Computed values

Crystal	Method	Remark	Hole barrier [eV]
amorphous MgTiO₃ gate dielectric on 4H-SiC	r2SCAN with hybrid band edges	a learned potential made the glass	2.60